Computed values

adsorbate-free Cu(111) against non-crystalline Si3N4 with 4.3 NH2 and 4.3 NH per square nanometre, initial uptake of Si(NCO)4 with no inhibitor, precursor pressure of 10 Pa by transition-state theory on rev-vdW-DF2//r2SCAN+rVV10 (no better than guessing on published processes) (remark: this method missed its lab check on sticking probabilities; first steps on ideal surfaces, not a film's selectivity; one patch of a glass that a learned potential made; the limits are for a further step that takes 1 s or no time; the slab has a lower form; this approach missed its lab check on selectivity; uptake on Cu(111) may be too high) -> lower limit of log10 of the uptake rate on Cu(111) over that on Si3N4 (250 °C) -9.2, lower limit of log10 of the uptake rate on Cu(111) over that on Si3N4 (350 °C) -9.3, upper limit of log10 of the uptake rate on Cu(111) over that on Si3N4 (250 °C) -6.9, upper limit of log10 of the uptake rate on Cu(111) over that on Si3N4 (350 °C) -5.4